r²SCAN gives Cu2BeO4 (Fd-3m) a largest atomic moment of 1.03 μB, a magnetisation of 0.77 T and a lead of parallel spins over the best other order of 3 meV per magnetic atom.